We ran optB88-vdW//rev-vdW-DF2 on the bond-breaking step MoF6* → MoF5* + fluorine adatom on molybdenum (110) with a preadsorbed NH density of 5.3 nm⁻² (lateral cell area: 1.12 nm²) (remark: the same calculation in rev-vdW-DF2 missed its lab check on clean surfaces' barriers; the layer rearranges into a higher form than its reference, and a lower one may exist; any barrier to entering the layer is left out; DFT didn't follow the whole path; the saddle is mainly another motion than the bond's breaking) and found that its TS energy vs. gas-phase reactant is -2.74 eV.